Computed values

r²SCAN gives neutral Ga_{C} in rhombohedral GaTi2C (R-3m) (28 atoms/cell) an average nearest-neighbor outward relaxation at the defect site of 0.256 Å and a largest displacement of a host atom of 0.257 Å. r²SCAN predicts that neutral V_{Te} in hexagonal Sc3Sb2Te (P63/mmc) (48 atoms/cell) has an average nearest-neighbor outward relaxation at the defect site of 0.025 Å and a largest displacement of a host atom of 0.040 Å. r²SCAN gives neutral V_{Zn} in AlB2-type Zn2Sc (36 atoms/cell) an average nearest-neighbor outward relaxation at the defect site of 0.010 Å and a largest displacement of a host atom of 0.216 Å. r²SCAN predicts that neutral V_{La} (10-fold site) in monoclinic Sn5La2 (P2/m) (28 atoms/cell) has an average nearest-neighbor outward relaxation at the defect site of -0.111 Å and a largest displacement of a host atom of 0.277 Å. r²SCAN gives neutral V_{Mg} in trigonal HgCd2MgS4 (P3m1) (32 atoms/cell) an average nearest-neighbor outward relaxation at the defect site of 0.122 Å and a largest displacement of a host atom of 0.235 Å. HSE06 predicts that neutral Zn_{Cd} (site 1 of 3) in trigonal Zn2Cd3MgSe6 (P3m1) (48 atoms/cell) has an average nearest-neighbor outward relaxation at the defect site of -0.141 Å and a largest displacement of a host atom of 0.174 Å. r²SCAN predicts that a neutral Hf-on-Zr antisite in HfZrTiN3 (P2/m) (24-atom cell) has an average nearest-neighbor outward relaxation at the defect site of -0.037 Å and a largest displacement of a host atom of 0.040 Å. r²SCAN predicts that neutral Pd_{Ni} in tetragonal Ni2PdSi2 (P4/mbm) (30 atoms/cell) has an average nearest-neighbor outward relaxation at the defect site of 0.048 Å and a largest displacement of a host atom of 0.093 Å. r²SCAN predicts that neutral V_{Sb} in orthorhombic Sc4SbTe3 (Cmmm) (32 atoms/cell) has an average nearest-neighbor outward relaxation at the defect site of -0.423 Å and a largest displacement of a host atom of 1.268 Å. r²SCAN predicts that neutral V_{Rh} in trigonal Pt2RhRu3 (P3m1) (54 atoms/cell) has an average nearest-neighbor outward relaxation at the defect site of -0.042 Å and a largest displacement of a host atom of 0.070 Å. r²SCAN predicts that neutral V_{Pt} (next to 10 Fe and 2 Ni) in orthorhombic NiPt3Fe8 (Pmmm) (48 atoms/cell) has an average nearest-neighbor outward relaxation at the defect site of -0.056 Å and a largest displacement of a host atom of 0.126 Å. r²SCAN predicts that neutral V_{O} (site 3 of 3) in monoclinic Sc5NO5 (C2/m) (33 atoms/cell) has an average nearest-neighbor outward relaxation at the defect site of 0.035 Å and a largest displacement of a host atom of 0.073 Å. r²SCAN predicts that neutral Ag_{Pt} in tetragonal Cu3AgPt (I4mm) (25 atoms/cell) has an average nearest-neighbor outward relaxation at the defect site of 0.014 Å and a largest displacement of a host atom of 0.027 Å. PBEsol predicts that a neutral B vacancy in HfFe5B2 (Immm) (24-atom cell) has an average nearest-neighbor outward relaxation at the defect site of -0.002 Å and a largest displacement of a host atom of 0.162 Å. r²SCAN predicts that neutral V_{Al} in orthorhombic Al2Pd8Hf (Immm) (33 atoms/cell) has an average nearest-neighbor outward relaxation at the defect site of -0.030 Å and a largest displacement of a host atom of 0.096 Å. r²SCAN predicts that neutral Nb_{Al} in orthorhombic AlNb8 (Fmmm) (36 atoms/cell) has an average nearest-neighbor outward relaxation at the defect site of 0.014 Å and a largest displacement of a host atom of 0.067 Å.